With GGA-PBEsol, we obtain for SiGe5N8 in No. 166 a bulk modulus K of 244 GPa.
Calculations on the (100) facet of niobium arsenide (NbAs) in No. 109 (thickness t = 3.4 Å) with GGA-PBE (remark: doubtful: it includes the strain energy of another functional's geometry) yield a γ_surf of 1.7 J/m2.